Computed values

amorphous InGaZnO4, O atom (bonded to 1 In, 2 Ga and 1 Zn; to 1 In, 1 Ga and 1 Zn without the defect; 2.81 Å from the defect) at interstitial H (charge -1; as a hydroxyl; nearest metals Zn at 2.3 Å, Ga at 2.3 Å, Ga at 2.5 Å, Ga at 2.6 Å and Zn at 2.9 Å) / HSE06 on r2SCAN geometries (remark: such values missed their lab check; a learned potential made the glass; it may ionize in a larger cell; metals trap two of the electrons, and in HSE06 such forms are almost never as stable as charge +1) / ¹⁷O NMR quadrupolar coupling parameter C_Q: -2.09 MHz